First-principles data

1. amorphous GaZnO_x (Ga/Zn = 2/1), O atom (bonded to 1 Ga and 3 Zn; 3.70 Å from the defect) at an O vacancy (charge 0; the missing O was bonded to 2 Ga and 1 Zn; nearest metals Ga at 1.7 Å, Zn at 1.7 Å, Ga at 2.4 Å, Ga at 3.2 Å and Ga at 3.5 Å): DFT-r2SCAN (remark: not checked against measurements; a learned potential made the glass; with the core hole its sign may differ) initial-state contribution to the O 1s binding energy shift from the average over O atoms in the defect-free film 0.25 eV, O 1s binding energy shift without final-state effects, relative to the same atom in the absence of the defect -0.12 eV
2. Si₃N₄ on polar-face Al₀.₂₅Ga₀.₇₅N, N dangling bond (backed by two Si and one Ga) (charge 0; spin moment 1 μB; 1.1 Å into the amorphous Si3N4 from the interface at the metal face (0001) of Al0.25Ga0.75N; nearest its centre are N at 0.0 Å, Si at 1.8 Å and Si at 1.8 Å) in a stack: PBEsol on HSE06 geometries (remark: atoms' shifts narrowly missed their lab check; one small model of the interface) defect-induced initial-state N 1s core-level shift for one atom 2.8 Å from the defect center -0.05 eV, defect-induced N 1s core-level binding energy shift (initial-state approximation, mean of 2 atoms at 2.9 Å from the defect centre, lower-valued of 2 groups there) -0.07 eV, defect-induced N 1s BE shift without final-state effects (one atom 2.9 Å from the defect center, higher signed value of the 2 site types there) -0.01 eV, defect-induced initial-state N 1s core-level shift for one atom 3.0 Å from the defect center -0.03 eV, defect-induced initial-state Si 2p core-level shift for one atom 3.0 Å from the defect center 0.01 eV, defect-induced initial-state N 1s core-level shift for one atom 3.1 Å from the defect center -0.05 eV
3. clean Co(0001) surface, C atom (bonded to 2 H, C and Ga; C-C 1.52 Å, C-Ga 2.00 Å) of intact adsorbed GaEt3, coverage 1.19 × 10¹⁴ cm⁻²: PBEsol ΔSCF on r2SCAN+rVV10 geometries (remark: not checked against measurements; at best metastable, as a reacted form is lower) core-level C 1s binding-energy shift (relative to C bonded to 2 H, C and Ga in gaseous GaEt3, after adding the adsorbate-free surface's work function) -1.19 eV
4. α-Ti (P6₃/mmc, no. 194), Nb–vacancy pair, ground-state configuration along the migration path: RPBE (remark: a rival form or path lies close; the same calculation in PBEsol missed its lab check) lowest principal elastic dipole moment (positive sign: defect expands the lattice) -4.3 eV, middle principal value of the elastic dipole tensor Pij (positive = expands the crystal) -4.1 eV, largest principal value of the elastic dipole tensor (positive for lattice expansion) -3.0 eV
5. beta-Si₃N₄, Hf on the Si site adjacent to O on the N site, energetically preferred configuration in each charge state: DFT-r2SCAN (remark: not checked against measurements) lowest principal value of the elastic dipole tensor for q = +1, EF = E_VBM (positive = expansive) 9.3 eV, elastic dipole tensor, middle principal component, q = +1, EF at VBM, positive if the defect expands the lattice 18.3 eV, largest principal elastic dipole component, q = +1, Fermi level referenced to and set at the VBM (positive sign for lattice dilation) 21.4 eV
6. α-cristobalite SiO2(101) with 4.9 single silanols per nm², band of the O-H stretch of weakly hydrogen-bonded OH bonded to Si (the higher in wavenumber of 2 such; 2 modes per cell) at the reacting site after the step O-H* + HfCp2Me2 → O-Hf(C5H5)2Me* + CH4, 1.6 nm² cell: DFT-PBEsol (remark: such values missed their lab check in r2SCAN+rVV10; the product may have lower forms) ω_harm (intensity-weighted mean) 3563 cm^-1
7. N₂H₄* dissociation to NH₂NH* + H* on CH₂CHCH₂/Ru(0001) with 2.9 CH₂CHCH₂ species/nm², supercell area of 1.02 nm²: RPBE//rev-vdW-DF2 (remark: not checked against measurements) reaction energy at infinite separation of the adsorbed species -0.67 eV
8. wurtzite AlN (P6₃mc, no. 186), Zn on the Al site adjacent to a N-site vacancy, overall spin moment 1 μB when the defect charge is -1, 0 μB when it is -2: HISS + one-dimensional multiphonon theory with HSE06 coupling (remark: such values missed their lab check badly, and real capture can be far faster) direct NMP electron capture cross section, 300 K, charge state -1 3.3e-18 cm²
9. a single Mo adatom on Al(111) with Ti in a quarter of its top layer: transition-state theory on PBEsol with r2SCAN+rVV10's prefactor (remark: not checked against measurements; the added element's arrangement is assumed; the prefactor is assumed, and may be tenfold off) atomic exchange rate per path, adatom with surface atom, at 25 °C 2.9 s⁻¹, atomic exchange rate per path, adatom with surface atom, at 100 °C 790 s⁻¹, atomic exchange rate per path, adatom with surface atom, at 250 °C 470000 s⁻¹, atomic exchange rate per path, adatom with surface atom, at 400 °C 1.6e+07 s⁻¹
10. Al1 Os1 (Pm3̄m, no. 221), freestanding [110]-oriented nanowire, 0.45 nm in diameter,, wire stoichiometry Al₃Os₂, 5 atoms in the 1D unit cell, temperature 300 K, axial current flow: PBEsol on rescaled r2SCAN geometries (remark: not checked against measurements; partly reconstructed from the ideal cut) ballistic Landauer conductance at μ − EF = -0.2 eV 1.94 G₀, ballistic Landauer conductance at μ − EF = -0.1 eV 2.33 G₀, ballistic Landauer conductance at μ − EF = +0.1 eV 2.51 G₀, ballistic Landauer conductance at μ − EF = +0.2 eV 2.39 G₀
11. indium at the coincidence-lattice interface between Cu(111) and the C-terminated (1̄1̄1̄) face of cubic 3C-SiC, one impurity atom per 0.72 nm², near-coincidence match of 13:9 surface cells, in-plane rotation 13.9°, misfit accommodated by straining SiC -1.4% and -1.4%: RPBE (remark: the same calculation in r2SCAN missed its lab check; an idealized interface, with no sites tried inside the SiC; includes a transfer of charge that parted faces wouldn't have) Rice-Wang change in work of separation per solute atom, solute on the SiC fracture surface (negative if embrittling) -1.48 eV
12. monoclinic ZrO₂, Al on the Zr site adjacent to Al on the Zr site, charge -2, atom: O with 1 Al at 1.92 Å and 2 Zr at 2.13 to 2.16 Å, 1.9 Å from the defect: PBEsol ΔSCF on r2SCAN geometries (remark: such values missed their lab check) O 1s binding energy shift with respect to the corresponding site in the pristine bulk -0.85 eV, O 1s XPS chemical shift vs. the mean of all oxygen sites in the defect-free crystal -0.63 eV
13. hydroxyl-covered β-Ga₂O₃(010) surface bearing 5.8 terminal and 5.8 bridging OH groups nm⁻², reaction O-H* + GaI3 → O-GaI2* + HI (first ligand exchange), 1.37 nm² supercell: ωB97M-V//r2SCAN+rVV10 (remark: r2SCAN+rVV10 missed its lab check on barriers; a lower path may exist) Ea from the adsorbed state 1.59 eV, ΔE‡ measured from the infinitely separated reactants -0.19 eV, reverse activation barrier measured from the adsorbed final state 0.89 eV, overall reaction barrier, maximum energy rise from any state to a subsequent state, including product desorption 1.59 eV
14. amorphous oxide with a metal composition of In:Ga:Zn = 2:1:3, 12 O atoms (those within 4 Å of the defect) at an O vacancy holding one H (charge -1; as H on metal; the missing O was bonded to 2 In and 2 Zn; nearest metals In at 2.2 Å, In at 2.3 Å, Zn at 2.4 Å, Ga at 2.9 Å and Zn at 3.0 Å): DFT-r2SCAN (remark: not checked against measurements; a learned potential made the glass; it may ionize in a larger cell; metals trap two of the electrons, and in HSE06 such forms are almost never as stable as charge +1; without the cell's charged background, about 0.2 eV higher per unit of positive charge) site-averaged initial-state O 1s CLBE shift relative to the same sites without the defect -0.02 eV
15. reaction of adsorbed Mo(OH)Cl₄ with adsorbed H to form adsorbed MoCl₄ and adsorbed H₂O on the Si-terminated (110) facet of Mo₅Si₃: rev-vdW-DF2 (remark: this method puts whole depositions too far uphill; a bond is so stretched that an adsorbate may be little more than its pieces) reaction energy at infinite separation of the adsorbed species 0.62 eV
16. the reaction AlH(CH3)2* → AlH(CH3)* + CH3* on Al/Rh-terminated RhAl(110) precovered with 5.9 Cl per nm², 1.01 nm² cell: rev-vdW-DF2 (remark: this method puts whole depositions too far uphill; a bond is so stretched that an adsorbate may be little more than its pieces; the layer rearranges into a higher form than its reference, and a lower one may exist; it may split as it lands) reaction energy at infinite separation of the adsorbed species -0.08 eV